We ran rev-vdW-DF2//r2SCAN+rVV10 on isopropoxodimethylaluminium adsorbed on a full inhibitor layer of acetic acid (bound by AcOH + OH* → C2H3O2* + H2O; 3.4 per nm²), less one molecule per cell, on a-SiO2 (4.1 OH/nm²) (surface cell area 1.45 nm²) (remark: not checked against measurements; one patch of a glass that a learned potential made; the slab has a lower form) and found that its adsorption energy for molecular (undissociated) adsorption, negative if favourable is -1.25 eV.